Simulation summary

| Crystal | Symmetry | System | Theory | Remark | Result |
|---|---|---|---|---|---|
| Ti5Si3 | P63/mcm, no. 193 | Pt impurity, chemical-potential range limited by precipitation of the pure elements or by vacancies forming spontaneously, without other compounds as competing phases | DFT (r2SCAN) | not checked against measurements; a lower electronic state may exist | Q_int (equilibrium, Ti-rich, from the most stable site) 2.37 eV; Q_int (equilibrium, Si-rich, from the most stable site) 1.53 eV |
| the gas-phase dissociative electron attachment e⁻ + CClI3 → CI3⁻ + Cl | - | - | CCSD(T)//ωB97X-D3(BJ) | not checked against measurements | E_th (thermochemical, 0 K) 0.29 eV |